Computed values

NiO5Te2 in Pnma, gap: HSE06, wavelength: 278, period: 112, width: 34, height: 168 / r2SCAN+U with the gap of HSE06, with independent particles / thin-film refractive index (n) at λ = 278 nm: 2.69 / film extinction coefficient at 278 nm: 0.44